Calculated properties

ZnNiAlO4 (space group C2/c), at 300 K; r²SCAN+U; frequency below which heat is carried (50%): 87 cm-1; frequency below which heat is carried (90%): 232 cm-1
Cr$_2$MoSiO$_6$ (space group P1, no. 1), at 300 kelvin; r²SCAN+U; frequency below which heat is carried in 100 nm grains (50%): 113 cm-1; frequency below which heat is carried in 100 nm grains (90%): 236 cm-1